Simulation summary

A surface O atom (bonded to 2 Hf, and to Hf of the adsorbate; 0.6 Å below the adsorbate-free surface's top heavy atom; one of 2 alike) beside the adsorbed product of the step O-Hf(C5H5)(NMe2)2* + H2O → O-Hf(C5H5)(NMe2)(OH)* + HNMe2 (earlier: HfCp(NMe2)3 binds at O-H and loses NMe2 as HNMe2) on hydroxylated monoclinic HfO2(001), with 7.6 bridging OH per nm² (coverage 0.95 per nm²) was studied in r²SCAN ΔSCF on r²SCAN+rVV10 geometries (remark: its lab check passed, but had no case like this; the product may have lower forms), where its O 1s BE (vs. E_vac of the adsorbate-free surface, one-point calibration to experiment) equals 535.02 eV, its E_B(O 1s) − E_B(substrate O 1s) equals -0.28 eV, its initial-state term of ΔE_B(O 1s) relative to the substrate line equals -0.29 eV and its O 1s XPS shift due to final-state effects, measured from the substrate's own peak equals 0.01 eV.
An O atom (bonded to C and Hf, and to Si of the surface) of intact adsorbed Hf(OMe)4 on F-terminated amorphous SiO₂ (4.1 F nm⁻²) (coverage 0.69 per nm²) was studied in HSE06 ΔSCF on r²SCAN+rVV10 geometries (remark: its lab check passed, but had no case like this; one small patch, and a learned potential made the glass; the surface is metastable, as it has a lower form; at best metastable, as a reacted form is lower), where its O 1s BE (vs. E_vac of the adsorbate-free surface, one-point calibration to experiment) equals 539.05 eV and its E_B(O 1s) − E_B(substrate O 1s) equals 0.25 eV.